First-principles data

According to DFT (LDA), the point defect V_Ni⁰ (6-fold site) in Al₃AgNi₂ (P3m1, #156) (24-atom host supercell, chemical potentials taken from the elemental phases) (remark: doubtful: it includes the strain energy of another functional's geometry) has a defect formation energy of 1.70 eV. According to rVV10, NbTe5 (Cmcm) has an energy of formation of -0.15 eV per atom. According to DFT-HSE06, Na4MgSiGeSe6 (P1) has a calculated band gap of 3.35 eV. According to DFT-HSE06, CrRbI₃(1 0 0) surface (C2/m, #12) (20.4 Å thick layer) has a calculated band gap of 2.11 eV.